DFT results

amorphous SiO2 (4.1 F nm⁻²), etch step (*O)3SiF + Cl2(g) → (*O)2SiClF + *OCl (Cl2 breaking the Si-O back bond), Si site with initial d(Si–F) = 1.56 Å and d(Si–O) = 1.61, 1.62, 1.63 Å, 1.45 nm² supercell by transition-state theory on r2SCAN+rVV10 (remark: this method missed its lab check on barriers; a lower path may exist; a spin crossing wasn't calculated; one patch of a glass that a learned potential made; one site of one small amorphous model; the surface is metastable, as it has a lower form) => log10 of the rate per vacant site in s⁻¹ for barrier crossing from the gas phase, 1 Torr and 25 °C -48.4, log10 of the rate per vacant site in s⁻¹ for barrier crossing from the gas phase, 1 Torr and 250 °C -26.7, log10 of the rate per vacant site in s⁻¹ for barrier crossing from the gas phase, 1 Torr and 600 °C -14.9, common logarithm of the elementary-step rate constant in s⁻¹ at 25 °C, referenced to the adsorbed state -44.1, common logarithm of the elementary-step rate constant in s⁻¹ at 250 °C, referenced to the adsorbed state -20.1, common logarithm of the elementary-step rate constant in s⁻¹ at 600 °C, referenced to the adsorbed state -7.2